## GdYRu$_2$Pd$_2$ (Imm2, no. 44), 1/1 SL
PBEsol results
average distance from Gd to its 16 nearest neighbors: 3.157 Å